According to optB88-vdW//rev-vdW-DF2, the Cl-transfer step from adsorbed SiH<sub>3</sub>Cl to the Mo(110) surface, SiH<sub>3</sub>Cl* → SiH<sub>3</sub>* + Cl* (remark: not checked against measurements) has an energy of reaction with all species adsorbed separately of -1.00 eV.

At the r2SCAN level, the complex formed by H at an interstitial site and In at the Ga position (H<sub>i</sub>–In<sub>Ga</sub>) in GaN (charge +1, Cs symmetry, local vibrational mode: the 5th highest of 6, mostly of atoms other than the defect's H, in a phonon gap) (remark: its lab check passed, but had no case like this) shows a vibrational frequency in the harmonic approximation of 452 cm-1 and a harmonic frequency ω with nitrogen-15 substituted for one nitrogen-14 atom at a distance of 1.03 Å from the defect's hydrogen of 440 cm-1.

According to r2SCAN+rVV10, one CO molecule in phosphosilicate glass (PSG) with P:Si = 1:8 (Si<sub>32</sub>P<sub>4</sub>O<sub>74</sub> model) (saddle-point configuration at one amorphous cell's bottleneck, nearest atom 2.24 Å from the bottleneck center in the gas-free matrix, minimum penetrant–matrix distance C–O 2.58 Å) (remark: the glass is a bond-switching model; what the saddle joins is unconfirmed; the top is approximate, as no saddle converged) has a net AIM charge on the molecule of -0.03 e, a guest molecule bond length of 1.141 Å, a max. atomic displ. (host atoms) of 0.67 Å and an E<sub>strain</sub> (glass) of 0.42 eV.

At the r2SCAN level, Si on Ga's site next to interstitial O in InGaZnO4 in P2/m (Ga and Zn ordered in rows, charge -1, C1 symmetry, atom: the defect's Si, with 5 O as neighbours) shows a largest principal self-force constant with all other atoms frozen of 43.4 eV/Å², a second-largest eigenvalue of the single-atom Hessian (all other atoms frozen) of 32.7 eV/Å² and an on-site force constant along the softest direction (all other atoms fixed) of 25.4 eV/Å².

According to RPBE//r2SCAN+rVV10, the reaction Cl* + H* → HCl(g) (recombinative desorption) with one atom from each of two neighbouring top atoms that aren't dimerised (GeH-Cl and GeH-H) on otherwise H-terminated 1 ML Ge on Si(001)-(2×1) (2.36 nm² surface cell) (remark: not checked against measurements) has a reaction energy including product desorption of -0.01 eV.

According to PBE0-D3(BJ)//ωB97X-D3(BJ), the gas-phase dissociative ionization e⁻ + SiF2(SH) → SiF2 + SH⁺ + 2 e⁻ (remark: not checked against measurements) has a 0 K thermochemical threshold energy of 12.31 eV.

At the r2SCAN+rVV10 level, P42/nmc-phase Hf<sub>0.5</sub>Zr<sub>0.5</sub>O<sub>2</sub> whose cation sites are 3.12% Ca and whose O sites are 1.56% vacant, the vacancies compensating the dopant (cell and ions relaxed to zero stress, single Zr<sub>16</sub>Hf<sub>15</sub>CaO<sub>63</sub> SQS cell) (remark: not checked against measurements) shows a VRH bulk modulus of 186 GPa and an arithmetic mean of the Voigt and Reuss shear moduli of 67 GPa.

At the PBEsol on r2SCAN geometries level, the mean line of the regular Si atoms 3 to 5.5 Å from the metal in the amorphous SiO2 in a stack of W(110)/amorphous SiO<sub>2</sub>/W(110) with an excess of 1.8 O atoms nm⁻² (remark: one small model of the interface; the stack has a lower, rebuilt form; the frozen core made Si's shifts 12% too large in test molecules) shows an RMS deviation of per-atom initial-state Si 2p shifts from their mean of 0.13 eV.

According to HISS, substitutional F on the O site in amorphous In-Ga-O (In:Ga = 3:1) (O site originally coordinated by Ga (1.85 Å) and three In (2.17, 2.31 and 2.32 Å)) (remark: a learned potential made the glass; not checked against measurements; one site in one model) has a reaction energy E<sub>r</sub> for occupying the vacant O site from ½F<sub>2</sub> (charge state going from 0 to +1, electron chemical potential at the CBM, negative if downhill) of -4.35 eV and a reaction energy E<sub>r</sub> for occupying the vacant O site from ½F<sub>2</sub> (charge state going from +2 to +1, electron chemical potential at the CBM, negative if downhill) of -5.05 eV.

At the r2SCAN+rVV10 level, Hf<sub>0.5</sub>Zr<sub>0.5</sub>O<sub>2</sub> in the tetragonal P42/nmc phase with 6.25% gallium and 6.25% tantalum substitution on the cation sublattice (cell and ions relaxed to zero stress, single Hf<sub>14</sub>Zr<sub>14</sub>Ga<sub>2</sub>Ta<sub>2</sub>O<sub>64</sub> SQS cell) shows an average Bader charge per Ga atom of 2.00 e, an average Bader charge per Hf atom of 2.73 e, an average Bader charge per Zr atom of 2.69 e, an average Bader charge per Ta atom of 3.04 e and an average Bader charge per O atom of -1.34 e.

At the r2SCAN+rVV10 level, the ligand transfer F* + BCl3 → Cl* + BFCl2, which hands Cl to a top Zr atom (originally bonded to 6 F) on β-ZrF4(-111) (1.80 nm² cell) (remark: this method missed its lab check on barriers) shows an E(TS) − E(adsorbed state) of 0.44 eV, an energy of the TS referenced to the separated reactants of -0.09 eV, a reverse barrier from the adsorbed products of 0.68 eV and an overall barrier including desorption (largest rise from any state to a later one) of 0.44 eV.

At the r2SCAN on HSE06 geometries level, the complex formed by Cr at an interstitial site and C on a lattice site (Cr<sub>i</sub>–C<sub>Si</sub>) in Si (charge 0, spin 2, about Cs symmetry, nucleus: Si with 1 C at 1.94 Å, 3 Si at 2.33 to 2.48 Å and 1 Cr at 2.56 Å, 2.56 Å from the atom with the most spin, mean of 2 alike) (remark: the isotropic part lacks core polarization) shows a ²⁹Si a<sub>iso</sub> of 5.52 MHz and a ²⁹Si dipolar hyperfine coupling T (A∥ = a<sub>iso</sub> + 2T) of -0.88 MHz.

According to r2SCAN+rVV10, wurtzite GaN alloyed with Sc at 50% of the cation sites ((0001)-oriented film at +1% biaxial strain, single Ga<sub>24</sub>Sc<sub>24</sub>N<sub>48</sub> special quasirandom structure) (remark: not checked against measurements) has a cell length a of 3.417 Å and a cell parameter c of 5.005 Å.

At the PBEsol + non-self-consistent spin-orbit coupling on rescaled r2SCAN geometries level, a free-standing 0.47 nm thick (110) film of Nb in Im-3m (2 atomic layers, 300 K, current along [1-1-1]) (remark: not checked against measurements) shows a ballistic conductance per unit width of 10.3 G₀/nm, a Sharvin conductance per unit cross section G<sub>Sh</sub>/A of 1.71 ×10¹⁵ S/m², a ballistic G/A as a fraction of the bulk value of 0.892 and a σ/σ<sub>bulk</sub> (same constant τ) of 0.771.

At the PBE0-D3(BJ) level, the gas-phase reaction GeBr → Ge + Br shows a d<sub>reactant</sub>(Ge-Br), leaving ligand of 2.321 Å, a cumulative Wiberg-Mayer bond order of the leaving ligand to the remaining fragment of 1.23, an inverse compliance constant of the breaking bond of 193 N/m, a net charge on the dissociating ligand in the undissociated reactant from Bader analysis of -0.50 e and an electronic dissociation energy to unrelaxed fragments of 357 kJ mol⁻¹.

At the r2SCAN+rVV10 level, a free-standing (001) film of 7 cation layers cut from monoclinic (P21/c) Hf0.5Zr0.5O2 (Hf and Zr in alternate planes, bare) (remark: the same calculation in HSE06 missed its lab check; the k-mesh can miss a band edge) shows a bulk-based ionization potential (IP) of the surface with higher E<sub>vac</sub> of 7.73 eV and a depth of the bulk valence band maximum below the lower of the two surface vacuum levels of 7.61 eV.